Computed values

(101) surface of α-cristobalite SiO<sub>2</sub> with a single-silanol density of 4.9 nm⁻², etch step (*O)3Si(CH3) + HF(g) + H2O(g) → (*O)2SiF(CH3) + *OH + H2O(g) (HF breaking the Si-O back bond, with H2O as the proton's relay), simulation cell of 1.63 nm²
functional: HSE06-D3(BJ)//r2SCAN+rVV10 with a CCSD(T) cluster correction
remark: r2SCAN+rVV10 missed its lab check on barriers
barrier height ΔE‡ above the adsorbed pre-reaction complex: 1.61 eV
transition-state energy minus the sum of the isolated reactant energies: 0.42 eV
reverse barrier height (from an intermediate state): 0.11 eV

amorphous InGaZnO<sub>4</sub> quenched at 3 K/ps, O atom (bonded to 3 In and 1 Zn at 1.99 to 2.36 Å), pristine structure from quench run 3
functional: HSE06 on r2SCAN geometries
remark: such values missed their lab check; a learned potential made the glass
C_Q (e²qQ/h) of ¹⁷O: 3.35 MHz